First-principles data

In2O3 [Pbcn], -3% biaxial strain in the (010) plane
functional: PBE0-1/3
calculated VBM–CBM gap: 4.3 eV
expt.: unstrained In2O3 (bixbyite): band gap = 2.7 eV (approximate, at zone centre, ARPES)

La3CaAu [No. 221], constrained to the Sr3CaAu lattice
functional: vdW-DF-cx
calculated VBM–CBM gap: 0.0 eV

ScHfRuCu [F-43m]
functional: HSE06
calculated VBM–CBM gap: 0.0 eV

ZrMoS4 [No. 59], +3.6% uniaxial strain parallel to [100]
functional: HSE06+D3(BJ)
calculated VBM–CBM gap: 0.0 eV

2H-YCuO2 [P63/mmc], +1% biaxial strain in the (0001) plane
functional: HSE06
calculated VBM–CBM gap: 3.9 eV
expt.: unstrained YCuO2 (phase not stated): optical gap = 3.5 eV

YVOSe2 [C2/m]
functional: r²SCAN+D3(BJ)
calculated VBM–CBM gap: 0.0 eV

Ca3CdO4 [Pmmm], -0.5% biaxial strain in the (001) plane
functional: HSE06
calculated VBM–CBM gap: 3.7 eV

Rb2PdS2 [No. 71]
functional: HSE06
calculated VBM–CBM gap: 2.3 eV